crystal & space group & method & effective mass of electrons [m_0] \\
\hline
NbO$_{5}$V & #31 & r2SCAN+rVV10 & 1.53 \\
BrRhTe & #156 & HISS & 0.79 \\